Simulation summary

compound, space group, functional, result
NiPd4Se8, R-3m, DFT-r2SCAN, mean atoms-in-molecules (AIM) basin volume for Ni 11.7 Å3; mean atoms-in-molecules (AIM) basin volume for Pd 15.7 Å3; mean atoms-in-molecules (AIM) basin volume for Se 25.2 Å3
Mg6Ag2In, Immm, DFT-r2SCAN, mean atoms-in-molecules (AIM) basin volume for Mg 9.5 Å3; mean atoms-in-molecules (AIM) basin volume for Ag 42.1 Å3; mean atoms-in-molecules (AIM) basin volume for In 51.8 Å3